First-principles data

compound & space group & case & theory & lowest optical phonon frequency at Γ (imaginary shown as negative) [1/cm] \\
\hline
PbGe$_{2}$Si$_{5}$ & Cm, #8 & lattice fixed to that of Sn$_{2}$PbSi$_{5}$ & DFT-r2SCAN & 59.52 \\
WO2 & Fm-3m & +1% biaxial strain in the (001) plane, other dimensions held & PET-MAD-S 1.6 (machine-learned potential) & 390.6 \\